[r2SCAN] nickel at the Σ9 (221)[1-10] symmetric tilt grain boundary in fcc silver, one solute atom per 0.76 nm² (remark: not checked against measurements): surface segregation energy from a substitutional site in bulk Ag, solute at its most stable site on either fracture surface (negative if bound) = 0.01 eV